r2SCAN+U predicts that CoTiO<sub>3</sub> [R-3] has a formation energy of -2.51 eV per atom. Experimentally, it has a formation enthalpy of -291.5 kcal/mol (298 K).
r²SCAN predicts that TaMnRu<sub>2</sub> [P4/mmm] has a volume of 14.8 Å³ per atom.
r²SCAN gives La2Al3Si2 [C2/m] a nearest neighbours (Si–Si) of 2.42 Å, a nearest neighbours (Al–Si) of 2.70 Å and a nearest neighbours (La–Si) of 3.08 Å.
r2SCAN+U predicts that Li<sub>2</sub>CrP<sub>2</sub>O<sub>7</sub> [P2<sub>1</sub>] has a hole mass (at 8° from the normal to the bc plane) of 6.0 m_e, a hole mass (along b) of 9.1 m_e and a hole mass (at 8° from c) of 49 m_e.
r²SCAN gives Ni<sub>2</sub>Sb<sub>3</sub> [R-3c] a bulk modulus of 100 GPa.
r2SCAN+rVV10 predicts that K<sub>3</sub>AgSe<sub>4</sub> [Immm] has a nearest neighbours (Se–Se) of 2.46 Å, a nearest neighbours (Ag–Se) of 2.66 Å and a nearest neighbours (K–Se) of 3.27 Å.
r²SCAN predicts that Sr<sub>2</sub>Zn<sub>4</sub>InAl<sub>3</sub> [P-4m2] has an absorption of a small sphere in water (400 to 700 nm) of 14 μm²/μm³ and an absorption of a small sphere in water (700 to 1350 nm) of 7.6 μm²/μm³.
r2SCAN+rVV10 gives CsPbTmBr<sub>6</sub> [P312] a field gradient Vzz (Cs) of -1.12 ×10²¹ V/m², a field gradient's asymmetry (Cs) of 0.00, a quadrupole coupling size (Cs) of 0.093 MHz, a highest NQR line (Cs) of 0.020 MHz, a field gradient Vzz (Pb) of 2.18 ×10²¹ V/m² and a field gradient's asymmetry (Pb) of 0.00.